Calculated properties

1. Br-substituted a-InGaZnO4 (initially bare, 1.7 O nm⁻² replaced, 2 Br for each), surface area of 1.16 nm² per cell: r2SCAN+rVV10 (remark: from a provisional projection; one patch of a glass that a learned potential made) ⟨ICOHP⟩ of Br–Ga bonds, added Br bound to 1 Ga -7.05 eV, average Br–Ga ICOBI of added Br atoms coordinated to 1 Ga 0.99
2. NiAl (CsCl prototype), Σ5 (310)[001] symmetric tilt GB, Co on Ni site, energetically preferred site, 0.78 nm² of boundary area per solute atom: r2SCAN solute-to-nearest-Al distance for the Co solute 2.41 Å, solute-to-nearest-Ni distance for the Co solute 2.78 Å, local magnetic moment of the Co solute from Hirshfeld analysis 1.16 μ_B, Voronoi cell volume of the Co solute 11.7 Å³
3. the reaction CH3NC(CH3)NCH2* → CH2NC(CH3)NCH2* + H* on Ni-terminated δ-Ni2Si(100) (axes b < a < c): harmonic transition-state theory on rev-vdW-DF2 (remark: this method missed its lab check on barriers) base-10 logarithm of the forward reaction rate constant in s⁻¹ at 200 °C 1.8, base-10 logarithm of the forward reaction rate constant in s⁻¹ at 300 °C 3.6, base-10 logarithm of the forward reaction rate constant in s⁻¹ at 400 °C 4.9, log10 of the backward rate constant in site⁻¹ s⁻¹ at 300 °C and unit coverages 8.6, log10 of the reactive sticking probability at 300 °C 0.0
4. the gas-phase dissociative ionization e⁻ + Sn(nBu)Cl3 → Sn(nBu)Cl2 + Cl⁺ + 2 e⁻: r2SCAN-D4//ωB97X-D3(BJ) (remark: not checked against measurements) thermodynamic threshold energy at 0 K 16.74 eV
5. AlI4_ads → AlI3_ads + I_ads on aluminum-terminated Al3Ta(110): harmonic transition-state theory on r2SCAN+rVV10//rev-vdW-DF2 (remark: the same calculation in rev-vdW-DF2 missed its lab check on barriers; a bond is so stretched that an adsorbate may be little more than its pieces) base-10 logarithm of the forward reaction rate constant in s⁻¹ at 200 °C 11.7, base-10 logarithm of the forward reaction rate constant in s⁻¹ at 300 °C 11.8, base-10 logarithm of the forward reaction rate constant in s⁻¹ at 400 °C 11.9
6. outward diffusion of F at the Ni/Si-terminated NiSi(111) surface, axes b < a < c, the most weakly bound atom of an adsorbed layer of 5.2 F atoms/nm² (4 per cell), with the others left on the surface, from its most stable site up to 2.15 Å deep to that on the surface: rev-vdW-DF2 (remark: not checked against measurements; metastable, as a structure with another adatom moved lies lower; a whole plane shifted sideways, so it may depend on the slab's size; only for the fall into a nearer minimum, so the whole way out may be far slower; the saddle leads to a state with another adatom moved) pre-exponential factor at 300 °C 5.6e+12 s⁻¹
7. gaseous NbFCl2, name: dichlorofluoroniobium: ωB97M-V//ωB97X-D3(BJ) proportion of Nb 4d character in the vertically ionised molecular orbital 73 %, proportion of Cl 3p character in the vertically ionised molecular orbital 22 %, hole-orbital weight outside the occupied free-atom shells (vertical ionization) 5 %, RMS radius of the orbital vacated by vertical ionization 1.5 Å
8. α-cristobalite SiO2(101) with single silanols (one OH per surface Si) at 4.9 per nm², reaction O-Mo(NtBu)2(NMe2)* → O-MoH(NtBu)2* + MeN=CH2 (β-hydride elimination; following O-H* + Mo(NtBu)2(NMe2)2 → O-Mo(NtBu)2(NMe2)* + HNMe2; the grafted Mo is bonded to one O of the surface), A = 1.63 nm² per surface cell: HSE06-D3(BJ)//r2SCAN+rVV10 (remark: not checked against measurements) activation barrier 2.33 eV, reverse activation barrier measured from the adsorbed final state 0.58 eV, energetic span δE, max(E_j − E_i) with state j after state i, desorption included 2.33 eV
9. RhAl (Pm-3m), H trapped at a vacancy of Rh, H with 1 Rh and 4 Al neighbors: PBEsol on rescaled r2SCAN geometries (remark: not checked against measurements) interstitial H–vacancy binding energy without zero-point correction (positive = attractive) 0.81 eV, E_b(H–vacancy) for interstitial H (positive = bound, incl. r²SCAN ZPE) 0.79 eV
10. AlMe3 adsorbed on hydroxylated anatase TiO2(001), with 4.7 terminal OH per nm², molecular adsorption, coverage 0.78 nm⁻²: ωB97M-V//r2SCAN+rVV10 (remark: not checked against measurements; the real surface's reconstruction is left out; counts from the monomer, though the vapour can be largely dimers; at best metastable, as a reacted form is lower in r2SCAN+rVV10) adsorption energy (negative if bound) -1.34 eV
11. Ir(111) with a quarter monolayer of O adsorbed at fcc hollows in a (2×2) pattern, surface Ir atom (bonded to H and 9 Ir, and to Si of the adsorbate; 1.1 Å below the adsorbate-free surface's top heavy atom; one of 2 alike) beside reacted SiH3(NiPr2) (split into C6H14NSi (on Ir and O), 2 × H (on Ir) and OH (with O from the slab, with no bond to the surface)), adsorbed at an areal density of 0.98/nm²: PBEsol ΔSCF on r2SCAN+rVV10 geometries (remark: its lab check passed, but had no case like this; other products may be lower) Ir 4f7/2 XPS peak position on a Fermi-referenced binding-energy scale calibrated with one measured line 60.60 eV, ΔE_B(Ir 4f7/2) relative to the substrate line -0.21 eV
12. Ta(HF)(NH)F2 adsorbed on N-terminated ε-TaN(10-11): optB88-vdW//rev-vdW-DF2 (remark: the same calculation in rev-vdW-DF2 missed its lab check; some starts fell apart, so it may be short-lived) formation energy w.r.t. Ta(s) + HF(g) + NH3(g) + H2(g) -6.16 eV
13. zircon-type HfSiO4, Al replacing Si, charge 0, spin 1/2, about Cs symmetry, nucleus: Hf with 8 O at 2.05 to 2.29 Å, 2.2 Å from the atom with the most spin: DD-PBE0 on HSE06 geometries (remark: a lower, rearranged state exists; the isotropic part lacks core polarization) isotropic hyperfine coupling constant of ¹⁷⁷Hf -14.5 MHz, ¹⁷⁷Hf anisotropic hyperfine parameter b (A∥ = a + 2b) -0.86 MHz
14. amorphous Al2O3 with 7.2 OH/nm², reaction OH* + EtOH → OEt* + H2O (EtOH = ethanol), 10 Pa gas pressure, 1.11 nm² cell: transition-state theory on ωB97M-V//r2SCAN+rVV10 (remark: not checked against measurements; one patch of a glass that a learned potential made; the slab has a lower form) Arrhenius desorption energy E_des of the gaseous product, T = 250 °C 0.37 eV, lg(k_des/s⁻¹) for gaseous product desorption, T = 250 °C 12.7
15. dimer-reconstructed Si(100)-(2×1) surface with each dimer atom capped by one H, etch step (*Si)2(*SiH)SiH + Br2(g) → (*Si)2(*SiH)SiBr + HBr(g) (Br2 replacing H), surface area of 1.18 nm² per cell: HSE06-D3(BJ)//r2SCAN+rVV10 (remark: not checked against measurements) adsorption energy before reaction (negative if bound) -0.43 eV
16. Ni2Al3 (P-3m1), jump of one host Ni atom into a neighboring Ni vacancy, jump distance 2.72 Å, fractional displacement (0.33, 0.67, -0.29): r2SCAN (remark: not checked against measurements) migration energy E_m 2.74 eV
17. polar orthorhombic (Pca21) HfO2 with Nd on 6.25% of the cation sites and compensating vacancies on 1.56% of the O sites, stress-free, one quasi-random Hf30Nd2O63 cell, single domain, axis 1 the long one and 3 along the polarization as counted from fluorite: HSE06 (remark: not checked against measurements) C44 92 GPa, C55 77 GPa, C66 116 GPa
18. surface reaction BO(ads) → B(ads) + O(ads) on Si-terminated t-MoSi2(112), t = tetragonal: rev-vdW-DF2 (remark: this method missed its lab check; a lower path, on which other bonds change too, may exist) activation barrier relative to the adsorbed reactant 1.68 eV
19. amorphous In-Zn mixed oxide with a molar In-to-Zn ratio of 1:3, O atom (bonded to 1 In and 3 Zn; 3.42 Å from the defect) at an O vacancy holding one H (charge +1; as H on metal; the missing O was bonded to 1 In and 3 Zn; nearest metals Zn at 2.0 Å, Zn at 2.0 Å, In at 2.4 Å, Zn at 2.4 Å and Zn at 3.2 Å): LAK on r2SCAN geometries (remark: such values missed their lab check; a learned potential made the glass) ¹⁷O QCC (C_Q) 1.81 MHz
20. gas-phase dissociative ionization e⁻ + SiMe3(CF3) → SiMe3⁺ + CF3 + 2 e⁻: ωB97M-V//ωB97X-D3(BJ) (remark: not checked against measurements) thermodynamic threshold energy at 0 K 10.20 eV
21. alpha-MoGe2, structure optimized with r2SCAN, axes chosen so that c > a > b: r2SCAN + SOC Sharvin conductance per unit area through the (001) plane 0.0710 ×10¹⁵ S/m², Sharvin conductance per unit area through the (100) plane 0.0669 ×10¹⁵ S/m², Sharvin conductance per unit area through the (010) plane 0.0762 ×10¹⁵ S/m², Sharvin conductance per unit area through the (110) plane 0.0754 ×10¹⁵ S/m², Sharvin conductance per unit area through the (101) plane 0.0717 ×10¹⁵ S/m², Sharvin conductance per unit area through the (011) plane 0.0776 ×10¹⁵ S/m²
22. anatase polymorph of TiO2 with 1 O-site vacancy and substitution of 2 Ti by Bi per 16 formula units, lowest-energy arrangement identified, zero stress, space group P-1, ideal anatase cell setting with a ≤ b: r2SCAN+rVV10 (remark: not checked against measurements; the anatase cell is partly reconstructed) lattice parameter a 3.747 Å, unit-cell edge length b 3.833 Å, lattice parameter c 9.975 Å, volume per f.u. 35.79 Å³, maximum deviation of the cell angles from 90° 2.6 deg
23. aqueous cleavage of the Si-O bond of Si(CH3)2-O in the ring Si(CH3)2O(SiH2O)2 (a cluster model of a low-k organosilicate) by acid hydrolysis with H3O⁺, reactants plus 3 explicit H2O, etchant conc. 1 M, direct non-adduct route: LC-ωPBE-D3(BJ)/SMD//B3LYP-D4 (remark: this method missed its lab check; the change with temperature is unreliable; probably too high, as the hydronium must stay beside the bond) base-10 logarithm of the per-bond Eyring rate in s⁻¹ at 80 °C and an etchant concentration of 1 mol L⁻¹ -4.0, base-10 logarithm of the per-bond Eyring rate in s⁻¹ at 160 °C and an etchant concentration of 1 mol L⁻¹ -2.7
24. the gas-phase reaction cyclo[CH2CH2CH2CH2CH2CH2CHCH] → cyclo[CH2CH2CH2CH2CHCHCHCH] + H2: RPBE//PBE0-D3(BJ) (remark: not checked against measurements) heat of reaction, ΔH, at 298 K 67.9 kJ/mol
25. the gas-phase reaction Al(CH3CH(CH3)O)(CH3)2 + cyclo[OSiH2OSiH2OSiH2] → Al(OSiH2OSiH2OSiH2CH3)(CH3CH(CH3)O)(CH3), second reactant: a molecular model of a siloxane ring of three Si; surface modeled: silica: ωB97X-D3(BJ) (remark: the new group bends back onto the metal, which a surface may not allow) ΔS_r(T = 298 K, P = 1 bar) -194.2 J/(mol K), zero-point energy correction to the reaction enthalpy 7.7 kJ/mol
26. fourth transition state in the aqueous cleavage of the Si-O bond of SiF3-OSi(NH2)3 (a cluster model of silicon oxynitride) by acid hydrolysis with H3O⁺, 3 further explicit waters, etchant at 1 mol/L, associative path; at this point: Si-O breaks: ωB97M-V/SMD//B3LYP-D4 WBI(Si–O_leaving) 0.24, partial charge on the central Si from IAO population analysis 2.05 e, leaving O atom charge (IAO) -0.87 e
27. H2O2 adsorbed on the hydroxylated (-111) surface of monoclinic HfO2 carrying 2.3 terminal OH, 2.3 bridging OH and 2.3 H2O per nm², molecular adsorption, coverage 0.76 nm⁻²: r2SCAN+rVV10 (remark: not checked against measurements) adsorption energy (negative if bound) -1.44 eV
28. gaseous RuI(CO)4⁻, singlet, anion of: tetracarbonyliodoruthenium: ωB97X-D3(BJ) vibrational zero-point energy 0.921 eV
29. the reaction CH* + O* → OH* + C* on Ru(10-15): rev-vdW-DF2 (remark: not checked against measurements) surface reaction energy ΔE, each adsorbate in its own cell 0.38 eV
30. few-layer MoSe2 (4 layers, stacking order AbA CaC AcA CbC), site letters run upward through the stack, cations lowercase and anions uppercase: rev-vdW-DF2 with spin-orbit coupling (remark: not checked against measurements) VBM at Γ relative to the vacuum level above -5.270 eV, layer 1 character of the valence-band maximum (bottom layer = 1) 12 %, layer 2 character of the valence-band maximum (bottom layer = 1) 38 %, layer 3 character of the valence-band maximum (bottom layer = 1) 38 %, layer 4 character of the valence-band maximum (bottom layer = 1) 12 %, E_CBM at wave vector 0.56 × ΓK w.r.t. the vacuum above the top surface -4.343 eV
31. Lu2Ni3Si5 (Ibam), geometry optimized at the r²SCAN level, axis convention c < a < b: r2SCAN + SOC + Boltzmann transport with a constant mean free path (remark: the same calculation in r2SCAN missed its lab check) ordinary Hall coefficient R_0 at 295 K in a weak field parallel to a (negative for electron-like carriers) 6.99 ×10⁻¹⁰ m³/C, low-field Hall coefficient R_0 for H ∥ b at T = 295 K 8.12 ×10⁻¹⁰ m³/C, ordinary Hall resistivity per unit field ρ_H/B at 295 K for weak B along c (negative for electron-like conduction) 9.59 ×10⁻¹⁰ m³/C, orientationally averaged weak-field ordinary Hall coefficient at 295 K 8.23 ×10⁻¹⁰ m³/C
32. gas-phase reaction ZnMe(NHEt) → ZnMe + NHEt: ωB97M(2)//PBE0-D3(BJ) (remark: not checked against measurements) bond strength as the dissociation enthalpy at T = 298 K 330.4 kJ/mol